DFT results

Q: What does r²SCAN with HSE06 band edges give for a Ru<sub>Zn</sub> center in MgZnO<sub>2</sub> (space group #26) (an ordered alloy) (remark: such peaks were too low in GaN)?
A: The emission peak if radiative (hole capture at charge +1) is 0.83 eV.